Computed values

Q: What does r2SCAN+rVV10 give for the oP10-CrB4 (001)/rhombohedral Sb2Te3 (0001) interface (remark: this method failed a lab check: work of separation)?
A: The work of separation is 0.90 J/m².

Task: estimate the r2SCAN+rVV10 result for Na(110) on Sr-ended SrHfO3(010) (orthorhombic perovskite structure) (remark: this method failed a lab check: a work of adhesion's change between two substrates).
Answer: work of separation 0.55 J/m², work of adhesion (at most twice the metal's surface energy) 0.53 J/m² and contact angle 0 degrees

Task: estimate the r2SCAN+rVV10 result for the rhombohedral Ga2O3 (01-12)/monoclinic InTaO4 (010) interface.
Answer: work of separation 2.03 J/m², shortest distance across 1.99 Å and interface dipole 0.84 eV

Task: estimate the r2SCAN+rVV10 result for the rhombohedral RbHoS2 (10-14)/rhombohedral RbSmS2 (10-14) interface.
Answer: work of separation 1.04 J/m², shortest distance across 2.75 Å and interface dipole 0.07 eV

Q: What does r2SCAN+rVV10 give for the cubic LiZn (100)/tetragonal ThOTe (001) interface (remark: this method failed a lab check: work of separation)?
A: The work of separation is 0.75 J/m².

Q: What does r2SCAN+rVV10 give for the orthorhombic SrV2O6 (101)/cubic LaAlO3 (110) interface?
A: The work of separation is 1.03 J/m², the shortest distance across is 2.42 Å and the interface dipole is -0.26 eV.

Q: What does r2SCAN+rVV10 give for Ba(110) on Ta2C(01−12) (anti-CdI2 structure)?
A: The work of separation is 1.64 J/m², the work of adhesion (at most twice the metal's surface energy) is 0.80 J/m², the contact angle is 0 degrees and the spacing is 2.38 Å.

Task: estimate the r2SCAN+rVV10 result for the tetragonal La2O2Te (103)/tetragonal CdZnTe2 (112) [zincblende (110)] interface.
Answer: work of separation 0.60 J/m², shortest distance across 2.00 Å and interface dipole -1.29 eV